CuSe2O5 (space group No. 15) by r²SCAN+U+rVV10 => ρ_calc 4.64 g/cc, signed distance to the hull of all other phases (positive above) -9 meV atom⁻¹
Zr-Os-Hg compound Zr6Os4Hg3 (space group No. 139) by DFT (r2SCAN) => ρ_calc 12.69 g/cc, signed distance to the hull of all other phases (positive above) 29 meV atom⁻¹, cohesive energy (E_coh) 5.66 eV/atom, N(E_F) 0.56 per eV per atom
iron titanium tantalum oxide (FeTi2TaO8) (space group No. 51) by r²SCAN+U => ρ_calc 5.30 g/cc, signed distance to the hull of all other phases (positive above) 48 meV atom⁻¹
SnAlPtPdNiHf3Sb (space group No. 8) by DFT (r2SCAN) => ρ_calc 10.81 g/cc, signed distance to the hull of all other phases (positive above) 20 meV atom⁻¹, cohesive energy (E_coh) 5.61 eV/atom
Ni-Pt compound NiPt (space group No. 164) by DFT (r2SCAN) => ρ_calc 15.75 g/cc, signed distance to the hull of all other phases (positive above) 143 meV atom⁻¹, cohesive energy (E_coh) 5.16 eV/atom, N(E_F) 0.67 per eV per atom
sodium barium aluminum oxide (NaBa2AlO4) (space group No. 198) by DFT (r2SCAN) => ρ_calc 4.68 g/cc, signed distance to the hull of all other phases (positive above) 39 meV atom⁻¹, cohesive energy (E_coh) 5.27 eV/atom
zirconium platinum germanide (ZrPtGe) (space group No. 216) by DFT (r2SCAN) => ρ_calc 10.16 g/cc, signed distance to the hull of all other phases (positive above) -225 meV atom⁻¹, cohesive energy (E_coh) 6.20 eV/atom
Cd3Zr8Mg2Na2N4 (space group No. 164) by DFT (r2SCAN) => ρ_calc 5.50 g/cc, signed distance to the hull of all other phases (positive above) 49 meV atom⁻¹, cohesive energy (E_coh) 4.73 eV/atom, N(E_F) 0.39 per eV per atom
GeTe (space group No. 62) by r²SCAN+rVV10 => ρ_calc 5.87 g/cc, signed distance to the hull of all other phases (positive above) 57 meV atom⁻¹, cohesive energy (E_coh) 3.29 eV/atom [experiment: GeTe (R3m): cohesive energy = 589 kJ/mol, or 3.05 eV per atom (heats of formation); GeTe (rhombohedral, R3m): density = 6.18 g/cm³ (300 K)]
Mn-Co compound MnCo (space group No. 129) by DFT (r2SCAN) => ρ_calc 7.69 g/cc, signed distance to the hull of all other phases (positive above) 63 meV atom⁻¹, cohesive energy (E_coh) 4.10 eV/atom, N(E_F) 0.48 per eV per atom
Na5C2N4 (space group No. 12) by r²SCAN+rVV10 => ρ_calc 2.04 g/cc, signed distance to the hull of all other phases (positive above) 34 meV atom⁻¹, cohesive energy (E_coh) 4.18 eV/atom, N(E_F) 0.06 per eV per atom
K4GaNbN4 (space group Pban) by DFT (PBEsol) => ρ_calc 3.44 g/cc, signed distance to the hull of all other phases (positive above) 101 meV atom⁻¹
silver platinum iridium selenide (AgPt2IrSe6) (space group No. 162) by r²SCAN+rVV10 => ρ_calc 8.77 g/cc, signed distance to the hull of all other phases (positive above) 60 meV atom⁻¹, cohesive energy (E_coh) 4.25 eV/atom
Lu-Sc-Nb-Sn compound Lu5Sc2NbSn16 (space group No. 2) by DFT (r2SCAN) => ρ_calc 8.48 g/cc, signed distance to the hull of all other phases (positive above) 28 meV atom⁻¹, cohesive energy (E_coh) 4.10 eV/atom, N(E_F) 0.37 per eV per atom
indium zirconium nitride (InZr4N4) (space group No. 139) by DFT (r2SCAN) => ρ_calc 6.55 g/cc, cohesive energy (E_coh) 6.49 eV/atom, N(E_F) 0.253 per eV per atom
scandium zirconium molybdenum nitride (Sc2ZrMoN4) (space group No. 59) by DFT (r2SCAN) => ρ_calc 6.31 g/cc, signed distance to the hull of all other phases (positive above) -28 meV atom⁻¹, cohesive energy (E_coh) 6.59 eV/atom
ordered HgIn0.5GaAl0.5S4 (space group No. 5) by DFT (r2SCAN) => ρ_calc 4.67 g/cc, signed distance to the hull of all other phases (positive above) 15 meV atom⁻¹, cohesive energy (E_coh) 3.32 eV/atom
SiTeSe (space group No. 9) by r²SCAN+rVV10 => ρ_calc 4.40 g/cc, signed distance to the hull of all other phases (positive above) 20 meV atom⁻¹, cohesive energy (E_coh) 3.61 eV/atom
Ga2SbS2 (space group P3) by r²SCAN+D4 => ρ_calc 4.20 g/cc, signed distance to the hull of all other phases (positive above) 25 meV atom⁻¹
TaNi2Be (space group P63/mmc) by DFT (PBEsol) => ρ_calc 10.76 g/cc, signed distance to the hull of all other phases (positive above) 82 meV atom⁻¹, N(E_F) 0.69 per eV per atom
Ta2GeB3 (space group Cmcm) by DFT (r2SCAN) => ρ_calc 11.97 g/cc, signed distance to the hull of all other phases (positive above) 157 meV atom⁻¹, cohesive energy (E_coh) 6.91 eV/atom, N(E_F) 0.32 per eV per atom
cubic perovskite FeBaO3 by DFT (r2SCAN) => ρ_calc 6.55 g/cc, signed distance to the hull of all other phases (positive above) 67 meV atom⁻¹, cohesive energy (E_coh) 5.24 eV/atom, N(E_F) 0.11 per eV per atom [experiment: FeBaO3 (perovskite type): density = 6.303 g/cm³ (X-ray cell volume)]
CsAlW2O8 (space group P-3m1) by r²SCAN+rVV10 => ρ_calc 5.13 g/cc, signed distance to the hull of all other phases (positive above) 54 meV atom⁻¹, cohesive energy (E_coh) 6.25 eV/atom
RbKTl2Te4 (space group I422) by r²SCAN+rVV10 => ρ_calc 6.12 g/cc, signed distance to the hull of all other phases (positive above) 7 meV atom⁻¹, cohesive energy (E_coh) 2.72 eV/atom